* zinc-blende SiGe, interstitial Si (Siᵢ), an ordered alloy, charge 0, atom: Ge with 4 Si at 2.39 to 2.58 Å and 1 Ge at 2.63 Å, bonded to the defect's own Ge: PBEsol ΔSCF on r²SCAN geometries (remark: such values missed their lab check; one k-point can split like atoms by about 0.3 eV) Ge 2p core-level shift relative to the perfect crystal 0.23 eV
* germanium, substitutional P dopant (P_Ge), at the measured lattice, charge +1, atom: Ge with 1 P at 2.42 Å and 3 Ge at 2.46 to 2.47 Å, 2.4 Å from the defect: r²SCAN ΔSCF (remark: such values missed their lab check; one k-point can split like atoms by about 0.3 eV) Ge 2p core-level shift relative to the perfect crystal 0.60 eV, initial-state component of the germanium 2p XPS chemical shift, referenced to the defect-free host 0.56 eV, screening contribution to the Ge 2p binding-energy shift with respect to the pristine crystal 0.04 eV